Calculated properties

| formula | symmetry | theory | result |
|---|---|---|---|
| BaCaPb intermetallic | Pnma | r2SCAN | average ħω_LO 12 meV |
| Ag2MgGeS4 | Pmn2_1 | r2SCAN | Δa/a (%) per 1% ΔV/V 0.44; relative change in lattice constant b (%) for a volume expansion of 1% 0.29; percentage lattice strain Δc/c at 1% volume dilatation 0.26 |
| apatite-type Sr5(AsO4)3F | - | r2SCAN | formation energy from the elements -2.7 eV per atom |
| titanium indium nitride (Ti2In2N) | R-3m | r2SCAN | ħω_p,a 4.3 eV; plasma frequency ωp along c 2.5 eV |